Calculations on a (001) slab of Fe3N2 in Pnma (11.0 Å thick) with HSE06 (remark: doubtful: it includes the strain energy of another functional's geometry) yield a surface formation energy of 1.6 J/m2.
With HSE06, we obtain for a (10-10) slab of Co3Fe in P-3m1 (8.5 Å thick) (remark: doubtful: it includes the strain energy of another functional's geometry) a surface formation energy of 1.7 J/m2.
With PBEsol, we obtain for a (110) slab of Ru3Ti5 in P4/mmm (8.6 Å thick) a surface formation energy of 2.4 J/m2.
With r2SCAN, we obtain for a (001) slab of RhTa in Pmma (14.3 Å thick) a surface formation energy of 2.5 J/m2.
With PET-OMat-S (machine-learned potential), we obtain for a (010) slab of RuSiTi in Pnma (3.9 Å thick) a surface formation energy of 2.0 J/m2.
Calculations on a (001) slab of Cd4MgO5 in I4/m (4.6 Å thick) with r2SCAN yield a surface formation energy of 0.8 J/m2.
Calculations on a (101) slab of PtRu4Sc5 in P4/mmm (9.4 Å thick) with HSEsol (remark: doubtful: it includes the strain energy of another functional's geometry) yield a surface formation energy of 2.5 J/m2.
With PBEsol, we obtain for a (100) slab of AgCuIn2S4 in I-42m (14.1 Å thick) a surface formation energy of 1.0 J/m2.
Calculations on a (001) slab of InSnZr in Cmcm (4.2 Å thick) with LDA (remark: doubtful: it includes the strain energy of another functional's geometry) yield a surface formation energy of 1.2 J/m2.
Calculations on the (010) surface of TaNbMnB4 in Imm2 (8.0 Å film) with HSE06 (remark: doubtful: it includes the strain energy of another functional's geometry) yield a surface formation energy of 3.7 J/m2.
Calculations on a (100) slab of Al5Fe2Ti in I4/mmm (5.9 Å thick) with MACE-MPA-0 (machine-learned potential) yield a surface formation energy of 1.8 J/m2.
Calculations on a (110) slab of CoRuScZr in P4mm (6.7 Å thick) with MACE-MPA-0 (machine-learned potential) yield a surface formation energy of 1.8 J/m2.
Calculations on a (101) slab of AuNiSn4 in P4/mmm (3.7 Å thick) with HSE06 (remark: doubtful: it includes the strain energy of another functional's geometry) yield a surface formation energy of 0.5 J/m2.
With r2SCAN, we obtain for a (110) slab of Bi2O7Ti2 in C2/m (11.2 Å thick) a surface formation energy of 0.5 J/m2.
Calculations on a (010) slab of Ni5Ru in Pmmn (11.2 Å thick) with r2SCAN yield a surface formation energy of 2.4 J/m2.
Calculations on a (11-20) slab of Cu3Ir in R-3m (7.8 Å thick) with LDA (remark: doubtful: it includes the strain energy of another functional's geometry) yield a surface formation energy of 2.8 J/m2.
With r2SCAN, we obtain for a (101) slab of NbTi in P4/nmm (11.6 Å thick) a surface formation energy of 2.2 J/m2.
With rev-vdW-DF2, we obtain for the (110) surface of ZnGaBi in F-43m (18.6 Å film) (remark: doubtful: it includes the strain energy of another functional's geometry) a surface formation energy of 0.5 J/m2.
Calculations on the (100) surface of Sn5SSe4 in C2/m (12.1 Å film) with r2SCAN (remark: doubtful: the cell, or its vacuum, may be too small for this result) yield a surface formation energy of 0.1 J/m2.
With r2SCAN+SOC, we obtain for a (11-20) slab of CPbZr2 MAX phase (5.1 Å thick) (remark: doubtful: it includes the strain energy of another functional's geometry) a surface formation energy of 1.8 J/m2.
With PBEsol, we obtain for a (110) slab of MnSn4Te5 in I4 (6.9 Å thick) (remark: not the ground state) a surface formation energy of 0.3 J/m2.
With r2SCAN+D3(BJ)-ATM, we obtain for the (100) surface of Zr3As2 in Pnma (10.5 Å film) a surface formation energy of 1.8 J/m2.
Calculations on a (110) slab of Co2Pt3 in I4/mmm (5.7 Å thick) with PBEsol yield a surface formation energy of 2.6 J/m2.
Calculations on a (11-20) slab of AsN2SZr4 in P-6m2 (6.8 Å thick) with r2SCAN yield a surface formation energy of 1.8 J/m2.